{"formula": "ordered Hf0.5Zr0.5O2", "sg": "Pc, monoclinic", "case": "(N(O)–Ta(Hf)) defect complex, polar orthorhombic phase, alternating Hf/Zr (001) layers, charge state 0, O site coordinated by 2 Hf (2.13–2.25 Å) and 2 Zr (2.13–2.26 Å)", "xc": "r²SCAN", "remark": "such values missed their lab check", "initial-state O 1s core-level shift ΔEB with respect to the perfect crystal for the atom at 3.2 Å from the defect centre [eV]": -0.03, "initial-state O 1s core-level shift ΔEB with respect to the perfect crystal for the atom at 3.3 Å from the defect centre [eV]": 0.00, "initial-state O 1s core-level shift ΔEB with respect to the perfect crystal for the atom at 3.4 Å from the defect centre [eV]": 0.00, "initial-state O 1s core-level shift ΔEB with respect to the perfect crystal for the atom at 3.6 Å from the defect centre [eV]": -0.02}